Computed values

Si–O scission by HF(aq) in the SiF3-OAs(OH)2 cluster representing As-doped oxide (3 further explicit waters, etchant at 1 mol/L, associative path) was studied in ωB97M-V/C-PCM//B3LYP-D4 (remark: this method missed its lab check; a structure keeps a stray imaginary mode), where its free energy of the adduct INT4 relative to the isolated reactants at 25 °C equals 24.7 kJ mol⁻¹.
Si-N bond breaking by H2O (H2SO4-assisted, aqueous, Si3N4 cluster model Si(NH2)2(OH)-NHSiH3) (3 further explicit waters, etchant at 1 mol/L, its parts already together, associative path) was studied in PBE0-D3(BJ)/SMD//B3LYP-D4 (remark: this method missed its lab check), where its free energy of the adduct INT4 relative to the isolated reactants at 25 °C equals -60.1 kJ mol⁻¹, its ΔG of TS5 (Si–N cleavage) vs. separated reactants at 25 °C equals -39.8 kJ mol⁻¹ and its Gibbs free energy change from the separated reactants to the product complex at 25 °C equals -131.3 kJ mol⁻¹.
Within ωB97M-V/SMD//B3LYP-D4, hydrolysis of Si(OSiH3)F2–OSiH3 (a cluster mimicking SiO2) at the Si–O bond promoted by HF(aq) (3 further explicit waters, etchant at 1 mol/L, associative path) (remark: this method missed its lab check) is found to have a free energy of the adduct INT4 relative to the isolated reactants at 25 °C of 55.0 kJ mol⁻¹, a ΔG(isolated reactants → Si–O cleavage TS4) at 25 °C of 58.4 kJ mol⁻¹ and a Gibbs free energy change from the separated reactants to the product complex at 25 °C of 39.2 kJ mol⁻¹.
Si–O bond cleavage in SiF3-OSi(OH)3 (a cluster model of SiO2) by aqueous F⁻ in the presence of NH4⁺ (3 further explicit waters, etchant at 1 mol/L, its parts already together, associative path) was studied in ωB97M-V/SMD//B3LYP-D4 (remark: this method missed its lab check), where its free energy of the adduct INT4 relative to the isolated reactants at 25 °C equals -11.9 kJ mol⁻¹, its ΔG of TS5 (Si–O cleavage) vs. separated reactants at 25 °C equals -10.9 kJ mol⁻¹ and its Gibbs free energy change from the separated reactants to the product complex at 25 °C equals -32.9 kJ mol⁻¹.
Si–O bond cleavage in Si(OSiH3)F2-OSiH3 (a cluster model of SiO2) by aqueous F⁻ in the presence of NH4⁺ (3 further explicit waters, etchant at 1 mol/L, its parts already together, associative path) was studied in r²SCAN-D4/SMD//B3LYP-D4 (remark: this method missed its lab check), where its free energy of the adduct INT4 relative to the isolated reactants at 25 °C equals 27.5 kJ mol⁻¹ and its Gibbs free energy change from the separated reactants to the product complex at 25 °C equals -0.7 kJ mol⁻¹.
Within PBE0-D3(BJ)/SMD//B3LYP-D4, Ge–Sn bond cleavage in GeF3-SnH3 (a cluster model of GeSn) by HF in aqueous solution (3 further explicit waters, etchant at 1 mol/L, associative path) (remark: this method missed its lab check) is found to have a Gibbs energy of the fourth intermediate relative to the separated reactants (with the bond broken and a new group on the center, 25 °C) of 166.1 kJ/mol and a Gibbs free energy change from the separated reactants to the product complex at 25 °C of 38.6 kJ mol⁻¹.
Within PBE0-D3(BJ)/SMD//B3LYP-D4, hydrolysis of the Si–N bond in the silicon nitride cluster model Si(NH2)3-NHSi(OH)3 by water in aqueous solution (3 further explicit waters, in pure water, associative path) (remark: this method missed its lab check) is found to have a free energy of the adduct INT4 relative to the isolated reactants at 25 °C of 2.3 kJ mol⁻¹, a ΔG of TS5 (Si–N cleavage) vs. separated reactants at 25 °C of 23.8 kJ mol⁻¹ and a Gibbs free energy change from the separated reactants to the product complex at 25 °C of -70.4 kJ mol⁻¹.
aqueous-phase oxidation of SiHF2-H at the Si-H bond by the HO2⁻ anion (3 further explicit waters, etchant at 1 mol/L, multistep oxidation) was studied in DLPNO-CCSD(T)/CBS//B3LYP-D4 plus ωB97M-V/SMD solvation (remark: this method missed its lab check), where its free energy of the adduct INT4 relative to the isolated reactants at 25 °C equals -44.9 kJ mol⁻¹, its Gibbs energy of the fifth transition state relative to the separated reactants (H-O forms, Si-H breaks, O-O breaks and H transfer, 25 °C) equals 10.8 kJ/mol and its Gibbs free energy change from the separated reactants to the product complex at 25 °C equals -514.4 kJ mol⁻¹.
aqueous Si–O scission in a SiF3-OSiH3 cluster used to model SiO2 (H2O as the attacking species, F⁻ as the assisting anion) (3 further explicit waters, etchant at 1 mol/L, associative path) was studied in r²SCAN-D4/SMD//B3LYP-D4 (remark: this method missed its lab check), where its free energy of the adduct INT4 relative to the isolated reactants at 25 °C equals -19.7 kJ mol⁻¹, its ΔG of the fifth intermediate (adduct) vs. separated reactants at 25 °C equals 14.2 kJ mol⁻¹, its TS6 Gibbs energy vs. free reactants (Si-O bond rupture, 25 °C) equals 16.5 kJ mol⁻¹ and its Gibbs free energy change from the separated reactants to the product complex at 25 °C equals -15.0 kJ mol⁻¹.
Si-N bond breaking by H2O (H3PO4-assisted, aqueous, Si3N4 cluster model SiF3-NHSiH3) (3 further explicit waters, etchant at 1 mol/L, associative path) was studied in DLPNO-CCSD(T)/CBS//B3LYP-D4 plus ωB97M-V/SMD solvation (remark: this method missed its lab check), where its free energy of the adduct INT4 relative to the isolated reactants at 25 °C equals -14.8 kJ mol⁻¹, its ΔG of TS5 (Si–O cleavage) vs. separated reactants at 25 °C equals 17.8 kJ mol⁻¹, its ΔG of the fifth intermediate (adduct) vs. separated reactants at 25 °C equals -1.9 kJ mol⁻¹ and its Gibbs free energy change from the separated reactants to the product complex at 25 °C equals -10.7 kJ mol⁻¹.
Within r²SCAN-D4/SMD//B3LYP-D4, the aqueous cleavage of the Si-O bond of Si(OH)3-OB(OH)3⁻ (a cluster model of borosilicate glass) by HF with H3O⁺ (3 further explicit waters, etchant at 1 mol/L, its parts already together, associative path) (remark: this method missed its lab check) is found to have a free energy of the adduct INT4 relative to the isolated reactants at 25 °C of -26.8 kJ mol⁻¹, a ΔG of TS5 (Si–O cleavage) vs. separated reactants at 25 °C of -13.4 kJ mol⁻¹ and a Gibbs free energy change from the separated reactants to the product complex at 25 °C of -48.0 kJ mol⁻¹.
Within r²SCAN-D4/SMD//B3LYP-D4, Si–O bond cleavage in SiF3-OSi(OH)3 (a cluster model of SiO2) by NH3 in aqueous solution (3 further explicit waters, etchant at 1 mol/L, associative path) (remark: this method missed its lab check) is found to have a free energy of the adduct INT4 relative to the isolated reactants at 25 °C of 1.5 kJ mol⁻¹, a ΔG of TS5 (Si–O cleavage) vs. separated reactants at 25 °C of 14.9 kJ mol⁻¹ and a Gibbs free energy change from the separated reactants to the product complex at 25 °C of -3.1 kJ mol⁻¹.
the aqueous cleavage of the Si-O bond of Si(CH2SiH3)(OH)2-OSiH3 (a cluster model of a low-k film or a silane's monolayer) by HF with H3O⁺ (3 further explicit waters, etchant at 1 mol/L, its parts already together, associative path) was studied in LC-ωPBE-D3(BJ)/SMD//B3LYP-D4 (remark: this method missed its lab check), where its free energy of the adduct INT4 relative to the isolated reactants at 25 °C equals 47.5 kJ mol⁻¹ and its Gibbs free energy change from the separated reactants to the product complex at 25 °C equals 14.6 kJ mol⁻¹.
Si-N bond breaking by H2O (H3PO4-assisted, aqueous, Si3N4 cluster model Si(NHSiH3)(NH2)2-NHSiH3) (3 further explicit waters, etchant at 1 mol/L, associative path) was studied in r²SCAN-D4/SMD//B3LYP-D4 (remark: this method missed its lab check), where its free energy of the adduct INT4 relative to the isolated reactants at 25 °C equals -24.6 kJ mol⁻¹, its ΔG of the fifth intermediate (adduct) vs. separated reactants at 25 °C equals -33.4 kJ mol⁻¹, its TS6 Gibbs energy vs. free reactants (Si-N bond rupture, 25 °C) equals -25.1 kJ mol⁻¹ and its Gibbs free energy change from the separated reactants to the product complex at 25 °C equals -83.5 kJ mol⁻¹.
Within r²SCAN-D4/SMD//B3LYP-D4, the aqueous SiH(NH2)2-NHSiH3 + H3O⁺ reaction (acid hydrolysis of the Si–N bond, cluster model of hydrogen-rich nitride or polysilazane) (3 further explicit waters, etchant at 1 mol/L, associative path) (remark: this method missed its lab check) is found to have a free energy of the adduct INT4 relative to the isolated reactants at 25 °C of -41.4 kJ mol⁻¹, a ΔG(TS5) vs. separated reactants (3 H transfers, 25 °C) of -29.8 kJ mol⁻¹, a ΔG of the fifth intermediate (adduct) vs. separated reactants at 25 °C of -87.4 kJ mol⁻¹, a TS6 Gibbs energy vs. free reactants (Si-N bond rupture, 25 °C) of -71.0 kJ mol⁻¹ and a Gibbs free energy change from the separated reactants to the product complex at 25 °C of -114.7 kJ mol⁻¹.
Y–O bond cleavage in Y(OH)2(H2O)-OY(OH)2(H2O) (a cluster model of Y2O3) by H3PO4 in aqueous solution (3 further explicit waters, etchant at 1 mol/L, a path on which the metal first binds the new group) was studied in ωB97M-V/C-PCM//B3LYP-D4 (remark: this method missed its lab check; includes the metal's uptake of water; the metal may hold too few waters; forms with a further bridge, which can be much lower, were left out), where its Gibbs energy of the fourth intermediate relative to the separated reactants (with the bond whole and a new group other than water on the metal, 25 °C) equals -171.7 kJ/mol, its ΔG of TS5 (Y–O cleavage) vs. separated reactants at 25 °C equals -100.7 kJ mol⁻¹ and its Gibbs free energy change from the separated reactants to the product complex at 25 °C equals -101.4 kJ mol⁻¹.